DFT results

Formula; Space group; System; Theory; Remark; Result
Cu2Sr2GeSi; P4mm, #99; -; PET-OMat-S (machine-learned potential); -; volume 22.4 A^3/atom
Ca2Ba2Li4SbAs3; Cm, #8; -; PBEsol; doubtful: it relaxed to a cell whose proportions differ from the given one's by over 8%; volume 23.9 A^3/atom
ScNaCs2H6; Fm-3m, #225; -; LDA (VWN); -; theoretical minimum vertical band gap 2.494 eV
GaVF6; R-3, #148; +2.25% biaxial strain in the (0001) plane; HSE06; -; lowest zone-center optical phonon frequency (negative if imaginary) 77.13 1/cm
ZnMg2SeTe2; I-4m2, #119; -; r2SCAN; -; lowest zone-center optical phonon frequency (negative if imaginary) 54.13 1/cm
Ir4Ru; R-3m, #166; -; r2SCAN+rVV10; -; theoretical bandgap 0.00 eV
BiLa3As2; Immm, #71; -; PET-OMAD-S (machine-learned potential); -; volume 31.2 A^3/atom
ZrHf2Se2Te4; P3m1, #156; -; rVV10; -; bulk modulus B_0 30 GPa